DFT results

Compound; Space group; System; Method; Result
hexagonal ScBN2; No. 187; -; vdW-DF-C09; "density of states within about 0.2 eV of the Fermi energy 0.463 states/eV per atom; average band velocity magnitude at EF 1.731 10⁵ m/s"
hexagonal LaFe3Sn2; No. 191; +0.8% biaxial strain in the (0001) plane; GGA-PBE; "density of states within about 0.2 eV of the Fermi energy 0.991 states/eV per atom; spin polarisation of the electronic states near the Fermi level -19.39 %; largest local spin magnetic moment μ_spin 2.361 μB; energy relative to the unstrained structure 1.217 meV/atom; average in-plane normal stress (+ tensile, − compressive) 1.402 GPa"
tetragonal MgCuPI; No. 123; -; PBE+D3; "density of states within about 0.2 eV of the Fermi energy 0.580 states/eV per atom; average band velocity magnitude at EF 4.561 10⁵ m/s"
rhombohedral Ir4Cd; No. 166; -; LAK; density of states within about 0.2 eV of the Fermi energy 0.857 states/eV per atom
rhombohedral Hf2CoNiSi2; No. 160; +1% uniaxial strain along [0001], other dimensions held; DFT-LDA; "density of states within about 0.2 eV of the Fermi energy 1.384 states/eV per atom; largest local spin magnetic moment μ_spin 0.001 μB"
orthorhombic Zr3S4; No. 65; +1.5% biaxial strain in the (100) plane; GGA-PBE; "density of states within about 0.2 eV of the Fermi energy 0.503 states/eV per atom; average in-plane normal stress (+ tensile, − compressive) 2.323 GPa"
monoclinic FeMoPPb; No. 6; -; GGA-PBE; "density of states within about 0.2 eV of the Fermi energy 0.535 states/eV per atom; spin polarisation of the electronic states near the Fermi level -30.71 %; largest local spin magnetic moment μ_spin 1.063 μB"
NbW; R-3m; -; vdW-DF2; "density of states within about 0.2 eV of the Fermi energy 1.179 states/eV per atom; average band velocity magnitude at EF 4.901 10⁵ m/s"
fcc aluminium; -; +2% biaxial strain in the (001) plane, other dimensions held; r2SCAN meta-GGA; "density of states within about 0.2 eV of the Fermi energy 0.363 states/eV per atom; average band velocity magnitude at EF 15.45 10⁵ m/s; average in-plane normal stress (+ tensile, − compressive) 4.263 GPa"
cubic Mo (molybdenum); No. 229; +2.4% uniaxial strain along [111]; PW91; "density of states within about 0.2 eV of the Fermi energy 0.625 states/eV per atom; average band velocity magnitude at EF 8.088 10⁵ m/s"
tetragonal Mn6Cd2CN; No. 123; -; GGA-PBE; "density of states within about 0.2 eV of the Fermi energy 0.699 states/eV per atom; spin polarisation of the electronic states near the Fermi level -24.44 %; largest local spin magnetic moment μ_spin 3.146 μB"
cubic KLaSnNbO6; No. 216; at 2.5 GPa; r2SCAN meta-GGA; density of states within about 0.2 eV of the Fermi energy 0.647 states/eV per atom
tetragonal Li4MoO4; No. 87; -; GGA-PBE; "density of states within about 0.2 eV of the Fermi energy 0.284 states/eV per atom; spin polarisation of the electronic states near the Fermi level 70.57 %"
hexagonal ZrNiAl; No. 189; -; GGA-PBEsol; density of states within about 0.2 eV of the Fermi energy 0.534 states/eV per atom
monoclinic RuCoAl2; No. 4; +3% biaxial strain in the (100) plane; DFT-LDA; "density of states within about 0.2 eV of the Fermi energy 0.834 states/eV per atom; energy relative to the unstrained structure 21.34 meV/atom; average in-plane normal stress (+ tensile, − compressive) 8.624 GPa"
rhombohedral ordered Ta0.5Nb0.5C; No. 166; -; r2SCAN+D3(BJ); "density of states within about 0.2 eV of the Fermi energy 0.324 states/eV per atom; average band velocity magnitude at EF 7.756 10⁵ m/s"